Simulation summary

Formula & Case & Method & Remark & Result \\
\hline
F at the Σ5 [001] symmetric tilt grain boundary with (310) boundary plane in fcc Rh & interstitial, 1.09 solute atoms per nm² & r²SCAN + Landauer transport & this method missed its lab check on pure metals' clean boundaries; may not be converged & Δγ$_{GB}$ (specific resistance change from the clean GB) -0.027 fΩ m²; AR 0.498 fΩ m²; average electron reflection coefficient 54.1 %; Landauer conductance per unit cross-sectional area 1.086 ×10¹⁵ S/m² \\
sulfur as an impurity at the asymmetrical 52.2° (3 $\bar{4}$ 0)//(2 $\bar{1}$1 10) boundary (Σ = 75) in NiAl with the CsCl structure & lowest arrangement found, 3.25 solute atoms per nm² & LAK + Landauer transport & the same calculation in r2SCAN missed its lab check on pure metals' clean boundaries; the solute changed the boundary's structure; may not be converged & Δγ$_{GB}$ (specific resistance change from the clean GB) 0.266 fΩ m²; AR 1.04 fΩ m²; average reflection probability R for electrons incident from the (3 $\bar{4}$ 0) grain 51.5 %; average reflection probability R for electrons incident from the (2 $\bar{1}$1 10) grain 52.1 %; Landauer conductance per unit cross-sectional area 0.4964 ×10¹⁵ S/m² \\
interstitial C at the asymmetric 53° GB in hexagonal close-packed Ru with boundary planes (12 -10 -2 3)/(-4 -6 10 13) & site ranked 3 of 123 from the most stable by a learned potential, 0.77 solute atoms per nm² & r²SCAN + Landauer transport & this method missed its lab check on pure metals' clean boundaries & Δγ$_{GB}$ (specific resistance change from the clean GB) -0.007 fΩ m²; AR 0.779 fΩ m²; mean reflection probability, electrons incident from (12 -10 -2 3) grain 51.6 %; mean reflection probability, electrons incident from (-4 -6 10 13) grain 58.9 %; Landauer conductance per unit cross-sectional area 0.7091 ×10¹⁵ S/m² \\
P at the Σ13(431)[$\bar{1}$11] symmetric tilt GB in bcc Mo & substituting for Mo, 3.95 solute atoms per nm² & PBEsol + Landauer transport & the same calculation in r2SCAN missed its lab check on pure metals' clean boundaries; the solute changed the boundary's structure; may not be converged & Δγ$_{GB}$ (specific resistance change from the clean GB) 0.149 fΩ m²; AR 0.920 fΩ m²; average electron reflection coefficient 53.0 %; Landauer conductance per unit cross-sectional area 0.5761 ×10¹⁵ S/m² \\
W at the Σ11 (113)[1$\bar{1}$0] STGB in fcc Cu & substituting for Cu, 3.14 solute atoms per nm² & r²SCAN + Landauer transport & this method missed its lab check on pure metals' clean boundaries; may not be converged & Δγ$_{GB}$ (specific resistance change from the clean GB) 1 fΩ m²; AR 1.06 fΩ m²; average electron reflection coefficient 54.7 %; Landauer conductance per unit cross-sectional area 0.5133 ×10¹⁵ S/m² \\
Σ3 (111)[1$\bar{1}$0] symmetric tilt grain boundary of CsCl-structured RuAl with substitutional Si on Al sites & 6.49 solute atoms per nm² & PBEsol + Landauer transport & the same calculation in r2SCAN missed its lab check on pure metals' clean boundaries; the solute hardly binds there; the solute's site lies off the boundary plane; may not be converged & Δγ$_{GB}$ (specific resistance change from the clean GB) 0.040 fΩ m²; AR 1.54 fΩ m²; average electron reflection coefficient 68.1 %; Landauer conductance per unit cross-sectional area 0.4421 ×10¹⁵ S/m² \\
Cl at the Σ5 [001] symmetric tilt grain boundary with (310) boundary plane in fcc Ir & substituting for Ir, 1.07 solute atoms per nm² & LAK + Landauer transport & the same calculation in r2SCAN missed its lab check on pure metals' clean boundaries; may not be converged & Δγ$_{GB}$ (specific resistance change from the clean GB) 0.009 fΩ m²; AR 0.829 fΩ m²; average electron reflection coefficient 62.5 %; Landauer conductance per unit cross-sectional area 0.7544 ×10¹⁵ S/m² \\
interstitial C solute at the asymmetric Σ17 grain boundary in fluorite-phase CoSi$_2$ with boundary planes (1 $\bar{5}$ 5) and ($\bar{7}$ $\bar{1}$ 1) and misorientation angle 61.9° & site ranked 3 of 107 from the most stable by a learned potential, 0.99 solute atoms per nm² & LAK + Landauer transport & the same calculation in r2SCAN missed its lab check on pure metals' clean boundaries; may depend on the cell's size; may not be converged & Δγ$_{GB}$ (specific resistance change from the clean GB) 0.19 fΩ m²; AR 3.28 fΩ m²; average reflection probability R for electrons incident from the (1 $\bar{5}$ 5) grain 72.3 %; average reflection probability R for electrons incident from the ($\bar{7}$ $\bar{1}$ 1) grain 71.9 %; Landauer conductance per unit cross-sectional area 0.2201 ×10¹⁵ S/m² \\